First-principles data

* α-cristobalite SiO2(101) terminated by 4.9 non-geminal single silanol groups per nm², reaction O-Ni(acac)* + HCOOH → O-Ni(O2CH)* + Hacac (co-reactant's ligand exchange; following O-H* + Ni(acac)2 → O-Ni(acac)* + Hacac; the grafted Ni is bonded to one O and one OH of the surface), in-plane supercell area 1.63 nm²: rev-vdW-DF2//r2SCAN+rVV10 (remark: r2SCAN+rVV10 missed its lab check on barriers) activation barrier (from the adsorbed state) 1.07 eV, transition-state energy (relative to the separated reactants) -0.05 eV, reverse barrier (from the adsorbed products) 0.10 eV, overall barrier (largest rise from any state to a later one, desorption included) 1.83 eV